Simulation summary

With DD-RSH-CAM, we obtain for an Ar interstitial defect (Ar_i) in alpha-quartz germanium dioxide a closest argon–oxygen distance, charge state 0 of 2.54 Å.

With hybrid DFT (HSE06), we obtain for an Ar interstitial defect (Ar_i) in orthorhombic strontium bismuth tantalate (Cmc21, #36) a closest argon–oxygen distance, charge state 0 of 2.64 Å.